With DFT (r2SCAN), we obtain for the (10-10) surface of BaTiBi3 in P63/mmc (6.5 Å film) a work function of 3.81 eV. Calculations on a (110)-oriented surface of Pd2AuBi in Fm-3m (7.0 Å thick layer) with SCAN+rVV10 yield a work function of 4.74 eV. Calculations on a (11-20)-oriented surface of Ca2BiS in R-3m (8.0 Å thick layer) with DFT (r2SCAN) yield a work function of 3.35 eV. With hybrid DFT (HSE06), we obtain for a (110)-oriented surface of HfZrTi2N4 in P4mm (11.0 Å thick layer) a work function of 2.16 eV. With WC, we obtain for a (100)-oriented surface of CaAuIn in Pnma (10.9 Å thick layer) a work function of 2.14 eV. Calculations on a (110)-oriented surface of pyrite-type rhodium dioxide (10.2 Å thick layer) with r²SCAN+D3(BJ)-ATM yield a work function of 5.67 eV. With DFT (r2SCAN), we obtain for a (010)-oriented surface of Mg2Ir2Al in Immm (8.3 Å thick layer) a work function of 3.96 eV. Calculations on a thin (10-10)-oriented layer of RuZn2Si (around 10 Å in thickness, indices relative to the ordered structure's axes, outermost Ru exchanged for Co) with DFT (r2SCAN) yield a work function of 4.27 eV. With mBEEF, we obtain for a (11-20)-oriented surface of Hf2AsP in R3m (9.1 Å thick layer) a work function of 4.11 eV. Calculations on a (100)-oriented surface of V5Ir in Cmmm (8.5 Å thick layer) with DFT (PBEsol) yield a work function of 4.89 eV. Calculations on the (001) surface of V10Mn in C2/m (9.7 Å film) with r²SCAN+rVV10 yield a work function of 4.01 eV. Calculations on an atomically thin sheet of InGe6Te8 in R-3 (1-layer) with hybrid DFT (HSE06) yield a work function of 5.20 eV. Calculations on a thin (111)-oriented layer of NbW (around 7 angstroms thick, outermost niobium swapped out for tantalum) with AM05 yield a work function of 3.08 eV. Calculations on an atomically thin sheet of InBi2Te4 in R-3m (1-layer) with vdW-DF-cx yield a work function of 4.75 eV. Calculations on a (100)-oriented surface of SrZn2InGa in I4mm (4.4 Å thick layer) with r²SCAN+SOC yield a work function of 3.45 eV. When Rb (A2 (bcc), Im-3m) is measured, the work function is 2.13 eV (thermionic emission). Calculations on a (001)-oriented surface of Rb (rubidium) in I4/mmm (16.0 Å thick layer) with DFT (PBEsol) yield a work function of 2.13 eV. Calculations on a thin (11-20)-oriented layer of LaScNi2Si2 (thickness t ≈ 8 Å (ordered-cell indices)) with DFT (PBEsol) yield a work function of 3.84 eV. With DFT (r2SCAN), we obtain for a (110)-oriented surface of Ti8C3N2 in C2/m (5.1 Å thick layer) a work function of 3.45 eV. Calculations on a (010)-oriented surface of NbVMo3 in Cmcm (15.6 Å thick layer) with hybrid DFT (HSE06) yield a work function of 3.66 eV. With DFT-LDA, we obtain for a (100)-oriented surface of YAu2Ga2 in I4/mmm (7.9 Å thick layer) a work function of 4.20 eV. With hybrid DFT (HSE06), we obtain for a (100)-oriented surface of Ca2Pt2In in C2/c (14.5 Å thick layer) a work function of 3.30 eV. Calculations on a (100)-oriented surface of In3Ga2Te3Se2 in I4/mmm (6.2 Å thick layer) with DFT (r2SCAN) yield a work function of 4.62 eV. With DFT (r2SCAN), we obtain for a (10-10)-oriented surface of CaPt2In in P63/mmc (3.9 Å thick layer) a work function of 3.44 eV. With vdW-DF3-opt2, we obtain for the (100) surface of Hf2Mo3Si4 in P21/c (12.5 Å film) a work function of 4.76 eV. Calculations on a (010)-oriented surface of TaNbW6 in Imm2 (6.7 Å thick layer) with DFT (r2SCAN) yield a work function of 4.85 eV. Calculations on a (111)-oriented surface of VW in Fd-3m (14.1 Å thick layer) with MGGAC yield a work function of 3.99 eV. With BEEF-vdW, we obtain for a (101)-oriented surface of Ti6CSb2 in Fm-3m (14.3 Å thick layer) a work function of 4.13 eV. With hybrid DFT (HSE06), we obtain for the (11-20) surface of Ta7Mo in R-3m (11.5 Å film) a work function of 4.89 eV. Calculations on a (11-20)-oriented surface of Hf4InC2Sb in P-6m2 (5.0 Å thick layer) with DFT (r2SCAN) yield a work function of 3.83 eV. Calculations on As substituting for S (site 2 of 3) in a sheet of Sn5S6Se4 (1 in 12) with DFT (PBEsol) yield a work function of 6.03 eV. With AM05, we obtain for the (11-20) surface of Ti2C in P-3m1 (9.1 Å film) a work function of 2.75 eV. With DFT (r2SCAN), we obtain for a (100)-oriented surface of VCr7 in I4/mmm (4.0 Å thick layer) a work function of 4.70 eV.